First-principles data

At the r2SCAN meta-GGA level, Ge on Si's site at the Si core of the Frank partial of vacancy type in SiC [P63mc] (4H polytype, Burgers vector 1/4[0001], line along ⟨11-20⟩, fault plane (0001), lowest core structure found, one defect per 12.3 Å of line) (remark: this method missed its lab check in Si) shows a defect–dislocation interaction energy, attraction counted as positive, Fermi energy 0.57 eV above the valence band edge of 0.41 eV and a defect–dislocation interaction energy, attraction counted as positive, Fermi energy 1.74 eV above the valence band edge of 0.41 eV.